First-principles data

Zr5TiZn6 [Cmmm, #65], neutral Ti on the Zn site (Ti_Zn) (next to 1 Ti, 6 Zn and 7 Zr), 36 atoms per supercell | DFT-PBEsol | average DOS within approximately ±0.4 eV of the Fermi level 0.762 states/eV per atom
Ba2Mg2Ga [C2/c, #15], neutral Ga on the Mg site (Ga_Mg), 40 atoms per supercell | rMS-RPBEl | average DOS within approximately ±0.4 eV of the Fermi level 0.649 states/eV per atom
La4BiTe7 [P-4m2, #115], neutral vacancy on the Te sublattice (V_Te) (site 4 of 5), 24 atoms per supercell | hybrid DFT (HSE06) | average DOS within approximately ±0.4 eV of the Fermi level 0.241 states/eV per atom
epsilon-FeSi-type nickel monosilicide, Si-site W (W_Si), substitution level 1/16 | DFT-PBEsol | average DOS within approximately ±0.4 eV of the Fermi level 0.420 states/eV per atom
ScNiNO [Pmmm, #47], neutral H interstitial (H_i), 32 atoms per supercell | DFT (LDA) | average DOS within approximately ±0.4 eV of the Fermi level 0.428 states/eV per atom | total spin magnetic moment of the cell 0.048 μ_B | max. atomic spin moment m_s 0.947 μ_B
YPt2Al [R-3m, #166], neutral Al on the Pt site (Al_Pt), 32 atoms per supercell | DFT (r2SCAN) | average DOS within approximately ±0.4 eV of the Fermi level 0.448 states/eV per atom
Sc5Pt4Ga [P4/mmm, #123], neutral Sc on the Pt site (Sc_Pt) (site 2 of 2), 40 atoms per supercell | DFT-PBEsol | average DOS within approximately ±0.4 eV of the Fermi level 0.687 states/eV per atom
HfTiAsP [P-3m1] | hybrid DFT (HSE06) | average DOS within approximately ±0.4 eV of the Fermi level 0.245 states/eV per atom
WMo6 [I4/mmm, #139], Mo-site Nb (Nb_Mo) (site 3 of 3), 3.33% Nb doping | DFT-PBEsol | average DOS within approximately ±0.4 eV of the Fermi level 0.591 states/eV per atom
IrCu7 [Fm-3m, #225], Cu-site Ni (Ni_Cu) (next to 10 Cu and 2 Ir), substitution level 1/28 | DFT-PBEsol | average DOS within approximately ±0.4 eV of the Fermi level 0.554 states/eV per atom
Cr2B [I4/mcm], O substituting for B, 12.5% O | hybrid DFT (HSE06) | average DOS within approximately ±0.4 eV of the Fermi level 0.475 states/eV per atom
Ni5Si3 [P63/mcm, #193], Ni-site vanadium (8-fold site), substitution level 1/20 | hybrid DFT (HSE06) | average DOS within approximately ±0.4 eV of the Fermi level 0.226 states/eV per atom